bare α-quartz SiO2(0001), closed by siloxane bridges, band of the antisymmetric deformation of CH3 bonded to N (4 modes per cell) at the reacting site after the step SiMe3(NMe2) → SiMe3* + NMe2*, 1.4 nm² cell
functional: DFT (PBEsol)
remark: such values missed their lab check in r2SCAN+rVV10; the product may have lower forms
mean harmonic wavenumber weighted by IR intensity: 1425 cm^-1

hydroxylated hexagonal La2O3(0001) with a surface OH concentration of 10.0 × 10¹⁴ cm⁻², C atom (in CH4AlO; bonded to 3 H and Al) of the adsorbed product of the step O-AlMe2* + H2O → O-AlMe(OH)* + CH4 (earlier: AlMe3 monomer binds at O-H and loses Me as CH4), θ = 0.83 nm⁻²
functional: r2SCAN ΔSCF on r2SCAN+rVV10 geometries
remark: not checked against measurements; one of several forms of this termination; the surface is metastable, as it has a lower form; the product may have lower forms; a little less sure, as it converged slowly
C 1s core-level shift with respect to C bound to 3 H and Al in gaseous TMA: -1.67 eV
ΔBE_final(C 1s) vs. gas-phase AlMe3, C with 3 H and Al neighbours: -0.93 eV

Ge-Si hydrolysis step in acidic wet etching of SiGe (modeled by the GeH(OH)2-SiH3 cluster) with aqueous H3O⁺, microsolvated by 3 additional H2O, c(etchant) = 1 mol/L, dissociative path
functional: ωB97M-V/SMD//B3LYP-D4
remark: this method missed its lab check; the change with temperature is unreliable; probably too high, as the hydronium must stay beside the bond; ωB97M-V's barriers for Ge and SiGe are far above those from measured etch rates
maximum Gibbs energy rise from the reactants or any minimum to a later transition state at 80 °C: 221.9 kJ mol⁻¹
log10 k (Eyring, per bond, k in s⁻¹, 80 °C, 1 M etchant): -20.0
maximum Gibbs energy rise from the reactants or any minimum to a later transition state at 160 °C: 237.4 kJ mol⁻¹
log10 k (Eyring, per bond, k in s⁻¹, 160 °C, 1 M etchant): -15.7

otherwise clean GaN(10-10), reaction NH3(g) + CH3* → NH2* + CH4(g) (exchange with a surface group; the molecule's H atom bonds to the surface group's C atom, and the rest of the molecule stays on the surface) at a surface Sc atom next to N, a neighbouring N bears H, 1.32 nm² cell
functional: transition-state theory on HSE06-D3(BJ)//r2SCAN+rVV10
remark: not checked against measurements
log10 k (s⁻¹) for barrier crossing from the adsorbed state, 700 °C: 10.3
log10 k (s⁻¹) for barrier crossing from the adsorbed state, 900 °C: 10.7
log10 k (s⁻¹) for barrier crossing from the adsorbed state, 1100 °C: 11.0

a-InGaZnO (In:Ga:Zn = 10:1:1), nearest metal to an H on metal at an O vacancy holding one H (charge -1; with two electrons trapped on metals)
functional: HSE06 ΔSCF on r2SCAN geometries
remark: not checked against measurements; a learned potential made the glass; without the cell's charged background, about 0.2 eV higher per unit of positive charge; most sites may ionize in a larger cell; some sites aren't minima in HSE06; some sites include a lasting rearrangement of the glass; most sites are probably less stable than at charge +1
average In 3d binding energy shift for 17 sites occupied by In, with respect to the In average in the defect-free film: 0.01 eV
ΔEB(In 3d) relative to the In average in the defect-free film (minimum of 17 In sites): -0.42 eV
In 3d core-level binding energy shift relative to the In average in the defect-free film (maximum over 17 sites where the atom is In): 0.43 eV
mean core-level binding-energy shift ΔEB of In 3d (11 sites bonded to 4 O and 1 H, zero at the In average of the defect-free film): 0.08 eV
mean core-level binding-energy shift ΔEB of In 3d (6 sites bonded to 5 O and 1 H, zero at the In average of the defect-free film): -0.12 eV

bare WC(0001), ending in W, ordered monolayer of the phosphonic acid C18H39O3P (R-PO(OH)2 → RPO3H* + ½ H2, R = octadecyl), 3.9 molecules per square nanometre, with 2 in the computational cell
functional: r2SCAN+rVV10 on rev-vdW-DF2 geometries
remark: not checked against measurements
grafting energy per molecule from the vapour onto the ungrafted surface (favourable when negative): -4.21 eV
work function of the surface without the monolayer: 5.15 eV

zinc-blende GeSi, K dopant on a Ge site, at the chemical-potential limit giving the lowest formation energy, Δμ(K) = -0.58 eV, Δμ(Ge) = 0 eV (elemental references)
functional: r2SCAN with HSE06 band edges
remark: not converged with the cell's size; not checked against measurements
E_f(q = +1, EF = E_VBM): 5.07 eV
E_f(q = 0, EF = E_VBM): 5.14 eV

gas-phase ligand exchange WO2Cl2 + CH3C(O)OH → WO2(CH3C(O)O)Cl + HCl
functional: ωB97X-D3(BJ)
r(W–O) for the bond formed in the first product: 2.11 Å
MBO of the newly formed W–O bond in product 1: 1.08
Hirshfeld charge of W in the first product: 0.80 e
d(H–Cl) of the new bond in the second product: 1.28 Å
second-product Mayer bond order for the newly created H–Cl bond: 0.99

SiH2CH3 adsorbed on the Si-terminated NiSi2(111) surface pre-covered by 15.6 Ni nm⁻², supercell area of 1.15 nm²
functional: r2SCAN+rVV10//rev-vdW-DF2
remark: the same calculation in rev-vdW-DF2 missed its lab check on clean surfaces
formation energy relative to CH4(g), SiH4(g) and H2(g): -1.91 eV
ΔE_ads relative to the clean surface (positive = weaker adsorption): -1.33 eV

amorphous In-Ga oxide (In:Ga = 1:2), O atom (neighbours Ga at 1.84 Å (which has 4 O), Ga at 1.89 Å (5 O), Ga at 1.95 Å (4 O); 3.61 Å from the defect) at an O vacancy with one H 3.6 Å away (charge -1; as H on metal; the missing O was bonded to 1 In and 2 Ga; the metals nearest to the vacant site are In at 1.5 Å, Ga at 1.7 Å, In at 2.5 Å, Ga at 3.0 Å and Ga at 3.3 Å)
functional: LAK on r2SCAN geometries
remark: such values missed their lab check; a learned potential made the glass; metals trap two of the electrons, and in HSE06 such forms are almost never as stable as charge +1
C_Q(¹⁷O): 4.49 MHz
quadrupolar asymmetry: 0.86

Ta(NH3)Cp adsorbed on N-terminated ε-TaN(10-11)
functional: rev-vdW-DF2
d(Ta_ads–N_surf), shortest: 1.98 Å
shortest bond from adsorbate Ta to surface Ta: 2.85 Å
d(C_ads–Ta_surf), shortest: 2.32 Å
maximum C-C bond length within the adsorbate: 1.54 Å
longest Ta-C bond length in the adsorbate: 2.40 Å
length of the Ta–N bond in the adsorbed state: 2.35 Å

fourth transition state in the aqueous cleavage of the Si-Si bond of SiF3-SiH2F (a cluster model of silicon) by F⁻, 3 further explicit waters, etchant at 1 mol/L, associative path; at this point: 2 H transfers
functional: ωB97M-V/SMD//B3LYP-D4
IAO charge on the central Si atom: 2.07 e
net atomic charge of the leaving Si from IAO population analysis: 0.36 e

gaseous ethanethiol (EtSH), C atom (bonded to 2 H, C and S), isolated-molecule calculation
functional: CCSD(T) with a fixed core hole on r2SCAN+rVV10 geometries
shift in C 1s core ionisation energy relative to carbon attached to 4 H in CH4 gas: 0.58 eV

TiN(001)/amorphous HfO2/TiN(001), Ti atom (bonded to 5 N at 2.01 to 2.16 Å; 2.2 Å from the defect's centre; in the electrode's outer plane) at an O vacancy (2.2 Å into the amorphous HfO2 from the electrode's outer plane) in a stack
functional: PBEsol ΔSCF on r2SCAN geometries
remark: atoms' shifts narrowly missed their lab check; one small model of the interface; the stack has a lower, rebuilt form; includes a wider rearrangement of the stack; atoms move off their sites
Ti 2p3/2 core-electron binding energy (CEBE) from the Fermi level, with one-line calibration to experiment: 455.44 eV
Ti 2p XPS chemical shift from the mean line of the electrode interior in the defect-free stack: -0.17 eV
initial-state contribution to the Ti 2p core-level shift relative to the mean line position inside the electrode without the defect: -0.18 eV
ΔEB(Ti 2p), final-state component, with zero at the mean line inside the electrode of the defect-free stack: 0.01 eV

tetragonal Ru2Al3 (space group I4/mmm, tetragonal), bound C–vacancy pair, with the vacancy on the Ru site,
functional: PBEsol on rescaled r2SCAN geometries
remark: not checked against measurements
log10 of the vacancy concentration per host atom required to trap 50% of the C at 100 °C: -7.3
log10 of the vacancy concentration per host atom required to trap 50% of the C at 400 °C: -4.3
log10 of the vacancy concentration per host atom required to trap 50% of the C at 800 °C: -2.9

diamond-cubic germanium (space group Fd-3m, cubic), substitutional Pt atom, at the measured lattice, charge +1, spin 1/2, about C3v symmetry, nucleus: Ge with 4 Ge at 2.44 to 2.46 Å, 4.05 Å from the atom with the most spin, mean of 3 alike
functional: hybrid DFT (HSE06)
remark: sensitive to the k-mesh; rough, as it's sensitive to the k-mesh; the isotropic part lacks core polarization
smallest-magnitude principal value of the ⁷³Ge hyperfine tensor: -17.6 MHz
⁷³Ge principal hyperfine coupling constant of intermediate magnitude: -18.1 MHz
principal component of A(⁷³Ge) with the largest absolute value: -23.8 MHz

orthorhombic Al3Ni (space group Pnma, orthorhombic), missing Ni atom neighboring a C interstitial
functional: r2SCAN + defect scattering theory
remark: not checked against measurements; a host atom left its site as it relaxed; another form has nearly the same energy
isotropic average of the dilute-limit defect resistivity per at.%: 47.5 μΩ cm per at.%
dρ_0,a/dc (c → 0): 56.4 μΩ cm per at.%
dilute-limit defect resistivity per at.% for current along b: 34.9 μΩ cm per at.%
specific residual resistivity along the c axis (dilute limit): 51.0 μΩ cm per at.%

monoclinic hafnia (space group P21/c, monoclinic), N interstitial neighboring a Si dopant on a Hf site, charge +2, spin 1/2, about C1 symmetry, nucleus: Hf with 7 O at 1.99 to 2.26 Å, 3.2 Å from the atom with the most spin
functional: hybrid DFT (HSE06)
remark: the isotropic part lacks core polarization
isotropic component of the ¹⁷⁷Hf hyperfine tensor: 5.80 MHz
dipolar ¹⁷⁷Hf hyperfine coupling constant T (A∥ = a_iso + 2T): 0.89 MHz

hydroxylated cubic bixbyite In2O3(111) (3.4 bridging OH/nm²), N atom (in C8H25HfN4; bonded to 2 C and Hf, and to In of the surface) of reacted Hf(NMe2)4 (turned into C8H25HfN4 (with H from the slab, on In and O)), θ = 0.56 nm⁻²
functional: r2SCAN+rVV10
remark: other products may be lower
smallest bond length d(N–C): 1.45 Å
maximum N–C bond length: 1.46 Å
bonded N–Hf distance: 2.28 Å
length of the N-In bond to the substrate: 2.32 Å
height z (z = 0 at the top heavy atom of the adsorbate-free surface): 0.6 Å

the reaction Ni(tmeda)Cl* → Ni(tmeda)* + Cl* on Ni(111), tmeda: tetramethylethylenediamine
functional: harmonic transition-state theory on r2SCAN+rVV10//rev-vdW-DF2
remark: the same calculation in rev-vdW-DF2 missed its lab check on barriers
log10 of the forward rate coefficient in s⁻¹ at 200 °C: 11.7
log10 of the forward rate coefficient in s⁻¹ at 300 °C: 11.8
log10 of the forward rate coefficient in s⁻¹ at 400 °C: 11.9
log10 of the site-normalized backward rate constant in s⁻¹ at unit coverages, 300 °C: 10.9

gas-phase dissociative ionization e⁻ + AsMe2(OSiMe3) → AsMe(OSiMe3) + CH3⁺ + 2 e⁻
functional: r2SCAN-D4//ωB97X-D3(BJ)
remark: not checked against measurements
minimum energy thermochemically required for the reaction at 0 K: 12.64 eV

orthorhombic nickel monosilicide (space group Pnma, orthorhombic), Al–Al solute pair (both atoms on Si lattice sites), MnP-type, supercell with 96 lattice sites, 2.98 Å apart after relaxation, sites 3.16 Å apart in the perfect lattice, 2 host neighbours in common
functional: DFT (r2SCAN)
remark: not checked against measurements
binding energy Eb (positive values indicate an attractive interaction): 0.013 eV

bare (001) surface of monoclinic ZrO2, etch step *ZrBr2 + HBr(g) → *ZrBr2-Br + H (on 1 O), where Br is shared with Zr (HBr splitting its H-Br bond; once the site has reacted with 2 HBr), cell area 1.07 nm²
functional: r2SCAN+rVV10
remark: not checked against measurements; a barrierless path may exist; the molecule first splits at other atoms; the saddle may be that of another motion; the surface is metastable, as it has a lower form
activation barrier relative to the adsorbed reactants: 1.10 eV
relative TS energy (separated reactants = 0): 0.60 eV
overall Ea (max. rise from any state to a later state): 1.10 eV

surface reaction RuO4* → RuO3* + O* on CsCl-type RuSi (110), Ru/Si-terminated, carrying 6.2 Cl per nm² beforehand, supercell area of 0.97 nm²
functional: harmonic transition-state theory on r2SCAN+rVV10//rev-vdW-DF2
remark: the same calculation in rev-vdW-DF2 missed its lab check on clean surfaces' barriers; the saddle has no imaginary mode on a rigid slab; the surface itself rearranges; the layer rearranges into a higher form than its reference, and a lower one may exist; the search may have missed a lower arrangement of the layer; may be too fast, as any rise to the separated fragments isn't counted
log10 of the reactive sticking coefficient at 300 °C, neglecting site blocking by the layer: 0.0